First-principles data

formula  symmetry  method  remark  result
Ta2Mo2CN  Imm2  optB88-vdW  doubtful: it includes the strain energy of another functional's geometry  E_f -0.51 eV/atom
Cd₄Se₃O  #8  DFT-PBEsol  -  E_f -0.60 eV/atom
KAgC₂  #123  vdW-DF2  -  wavenumber of the lowest-lying optical phonon at the Brillouin zone centre (negative if imaginary) 63.69 cm^-1
W₆PtAl  #200  r2SCAN+SOC  -  E_f -0.04 eV/atom